Formula, Symmetry, Functional, Result
tetragonal Bi₄KTl₁₅, P4/mmm, r2SCAN+rVV10, spectral bandwidth of optical hyperbolicity 0.00 eV; metric chroma (C*) 6; CIE 1976 lightness (L*) 87; colour coordinate a* 0.00; CIELAB yellow-blue coordinate b* 6; minimum plasma frequency over polarization directions 3.04 eV
Ti5Ta3N9, P1, DFT (r2SCAN), spectral bandwidth of optical hyperbolicity 0.00 eV; metric chroma (C*) 32; CIE 1976 lightness (L*) 83; colour coordinate a* -2; CIELAB yellow-blue coordinate b* 32; minimum plasma frequency over polarization directions 4.01 eV
Sr4IrIn, C2/c, DFT (r2SCAN), spectral bandwidth of optical hyperbolicity 0.00 eV; metric chroma (C*) 7; CIE 1976 lightness (L*) 77; colour coordinate a* 3; CIELAB yellow-blue coordinate b* 7; minimum plasma frequency over polarization directions 1.70 eV
cubic CN₃Ta₄, Pm3̄m, DFT (r2SCAN), spectral bandwidth of optical hyperbolicity 0.00 eV; metric chroma (C*) 6; CIE 1976 lightness (L*) 96; colour coordinate a* -2; CIELAB yellow-blue coordinate b* 5; minimum plasma frequency over polarization directions 9.65 eV
Cu2HgGeTe3S, Cm, r2SCAN+rVV10, spectral bandwidth of optical hyperbolicity 0.00 eV; metric chroma (C*) 2; CIE 1976 lightness (L*) 64; colour coordinate a* 1; CIELAB yellow-blue coordinate b* -2; flat-surface solar absorptance 64 %
CaNd3Te4, R-3m, DFT (r2SCAN), spectral bandwidth of optical hyperbolicity 0.00 eV; metric chroma (C*) 14; CIE 1976 lightness (L*) 47; colour coordinate a* 11; CIELAB yellow-blue coordinate b* -9; minimum plasma frequency over polarization directions 2.92 eV
Mg2HfZr3N6, P63/mmc, DFT (r2SCAN), spectral bandwidth of optical hyperbolicity 0.03 eV; metric chroma (C*) 40; CIE 1976 lightness (L*) 73; colour coordinate a* 0.00; CIELAB yellow-blue coordinate b* 40; flat-surface solar absorptance 60 %
hexagonal Pt₂Si, -, DFT (r2SCAN), spectral bandwidth of optical hyperbolicity 0.11 eV; metric chroma (C*) 4; CIE 1976 lightness (L*) 81; colour coordinate a* -2; CIELAB yellow-blue coordinate b* 3; minimum plasma frequency over polarization directions 3.66 eV
orthorhombic S₃ScTh, Cmcm, DFT (r2SCAN), spectral bandwidth of optical hyperbolicity 0.11 eV; metric chroma (C*) 12; CIE 1976 lightness (L*) 47; colour coordinate a* 1; CIELAB yellow-blue coordinate b* -12; minimum plasma frequency over polarization directions 1.53 eV
trigonal Au₃In₂Lu, P3̄m1, DFT (r2SCAN), spectral bandwidth of optical hyperbolicity 0.00 eV; metric chroma (C*) 3; CIE 1976 lightness (L*) 89; colour coordinate a* -2; CIELAB yellow-blue coordinate b* 2; minimum plasma frequency over polarization directions 5.60 eV
hexagonal B₂Ga₂Mg₄Si, P6̄m2, DFT (r2SCAN), spectral bandwidth of optical hyperbolicity 0.03 eV; metric chroma (C*) 7; CIE 1976 lightness (L*) 86; colour coordinate a* 3; CIELAB yellow-blue coordinate b* -7; minimum plasma frequency over polarization directions 4.97 eV
cubic PoTe, Fm3̄m, r2SCAN+rVV10, spectral bandwidth of optical hyperbolicity 0.00 eV; metric chroma (C*) 0.0; CIE 1976 lightness (L*) 99; colour coordinate a* 0.00; CIELAB yellow-blue coordinate b* 0.0; minimum plasma frequency over polarization directions 11.03 eV
rhombohedral SbSn₂Te, R3̄m, DFT (r2SCAN), spectral bandwidth of optical hyperbolicity 0.00 eV; metric chroma (C*) 4; CIE 1976 lightness (L*) 88; colour coordinate a* -1; CIELAB yellow-blue coordinate b* -4; minimum plasma frequency over polarization directions 6.23 eV
cubic B₂Cu₅Pd₅, F4̄3m, DFT (r2SCAN), spectral bandwidth of optical hyperbolicity 0.00 eV; metric chroma (C*) 4; CIE 1976 lightness (L*) 81; colour coordinate a* 2; CIELAB yellow-blue coordinate b* 3; minimum plasma frequency over polarization directions 3.15 eV
tetragonal AuIrMg₂Sb₂, P4̄m2, r2SCAN+rVV10, spectral bandwidth of optical hyperbolicity 0.00 eV; metric chroma (C*) 17; CIE 1976 lightness (L*) 62; colour coordinate a* 16; CIELAB yellow-blue coordinate b* -3; minimum plasma frequency over polarization directions 3.77 eV
orthorhombic O₁₂Ta₆Y, Imm2, DFT (r2SCAN), spectral bandwidth of optical hyperbolicity 0.00 eV; metric chroma (C*) 8; CIE 1976 lightness (L*) 48; colour coordinate a* 4; CIELAB yellow-blue coordinate b* -7; minimum plasma frequency over polarization directions 1.52 eV
tetragonal Be₅Cu₅Pd₂, P4/mmm, DFT (r2SCAN), spectral bandwidth of optical hyperbolicity 0.00 eV; metric chroma (C*) 10; CIE 1976 lightness (L*) 90; colour coordinate a* -1; CIELAB yellow-blue coordinate b* 10; minimum plasma frequency over polarization directions 7.16 eV
orthorhombic CuGaPd₂Zn₂, Pmc2₁, DFT (r2SCAN), spectral bandwidth of optical hyperbolicity 0.00 eV; metric chroma (C*) 22; CIE 1976 lightness (L*) 82; colour coordinate a* 11; CIELAB yellow-blue coordinate b* 20; minimum plasma frequency over polarization directions 6.67 eV
hexagonal Cd₁₂In₁₂Na₅, P6̄m2, DFT (r2SCAN), spectral bandwidth of optical hyperbolicity 0.00 eV; metric chroma (C*) 1; CIE 1976 lightness (L*) 89; colour coordinate a* -1; CIELAB yellow-blue coordinate b* -1; minimum plasma frequency over polarization directions 4.98 eV
orthorhombic BiLa₂O₂, Cmcm, DFT (r2SCAN), spectral bandwidth of optical hyperbolicity 1.37 eV; metric chroma (C*) 31; CIE 1976 lightness (L*) 50; colour coordinate a* 31; CIELAB yellow-blue coordinate b* -1; flat-surface solar absorptance 53 %
trigonal AsSe₂, P3̄m1, DFT (r2SCAN), spectral bandwidth of optical hyperbolicity 0.00 eV; metric chroma (C*) 14; CIE 1976 lightness (L*) 67; colour coordinate a* 1; CIELAB yellow-blue coordinate b* -14; minimum plasma frequency over polarization directions 3.86 eV
CsCl-type CaHg, -, r2SCAN+rVV10, spectral bandwidth of optical hyperbolicity 0.00 eV; metric chroma (C*) 15; CIE 1976 lightness (L*) 85; colour coordinate a* 2; CIELAB yellow-blue coordinate b* 14; minimum plasma frequency over polarization directions 6.76 eV
triclinic IrTe₂, P1̄, DFT (r2SCAN), spectral bandwidth of optical hyperbolicity 0.08 eV; metric chroma (C*) 1; CIE 1976 lightness (L*) 76; colour coordinate a* 1; CIELAB yellow-blue coordinate b* -1; minimum plasma frequency over polarization directions 2.08 eV
orthorhombic BePtZr, Pnma, DFT (r2SCAN), spectral bandwidth of optical hyperbolicity 0.00 eV; metric chroma (C*) 4; CIE 1976 lightness (L*) 75; colour coordinate a* 0.00; CIELAB yellow-blue coordinate b* 4; minimum plasma frequency over polarization directions 2.95 eV
K6MgAu8, Immm, r2SCAN+rVV10, spectral bandwidth of optical hyperbolicity 0.98 eV; metric chroma (C*) 6; CIE 1976 lightness (L*) 72; colour coordinate a* -4; CIELAB yellow-blue coordinate b* -5; minimum plasma frequency over polarization directions 2.51 eV
tetragonal GaMo₂Nb, P4₂/mmc, DFT (r2SCAN), spectral bandwidth of optical hyperbolicity 0.00 eV; metric chroma (C*) 3; CIE 1976 lightness (L*) 80; colour coordinate a* 1; CIELAB yellow-blue coordinate b* -2; minimum plasma frequency over polarization directions 2.62 eV
trigonal Se₁₂Zr₇, P3̄1m, DFT (r2SCAN), spectral bandwidth of optical hyperbolicity 0.15 eV; metric chroma (C*) 9; CIE 1976 lightness (L*) 67; colour coordinate a* -8; CIELAB yellow-blue coordinate b* 4; minimum plasma frequency over polarization directions 0.86 eV
orthorhombic GeIr, Pnma, DFT (r2SCAN), spectral bandwidth of optical hyperbolicity 0.00 eV; metric chroma (C*) 1; CIE 1976 lightness (L*) 73; colour coordinate a* 1; CIELAB yellow-blue coordinate b* -1; minimum plasma frequency over polarization directions 3.69 eV
SnSb2, P4/nmm, r2SCAN+rVV10, spectral bandwidth of optical hyperbolicity 0.00 eV; metric chroma (C*) 0.0; CIE 1976 lightness (L*) 95; colour coordinate a* 0.00; CIELAB yellow-blue coordinate b* 0.0; minimum plasma frequency over polarization directions 7.09 eV
rhombohedral LaPt₂Sr₇, R3̄m, DFT (r2SCAN), spectral bandwidth of optical hyperbolicity 0.00 eV; metric chroma (C*) 20; CIE 1976 lightness (L*) 77; colour coordinate a* -4; CIELAB yellow-blue coordinate b* 20; minimum plasma frequency over polarization directions 1.41 eV
hexagonal Rh₃Te₄, P6₃/mmc, DFT (r2SCAN), spectral bandwidth of optical hyperbolicity 0.00 eV; metric chroma (C*) 7; CIE 1976 lightness (L*) 79; colour coordinate a* 2; CIELAB yellow-blue coordinate b* 7; minimum plasma frequency over polarization directions 2.64 eV
TiVSi4, F222, DFT (r2SCAN), spectral bandwidth of optical hyperbolicity 0.00 eV; metric chroma (C*) 4; CIE 1976 lightness (L*) 76; colour coordinate a* 0.00; CIELAB yellow-blue coordinate b* 4; minimum plasma frequency over polarization directions 3.81 eV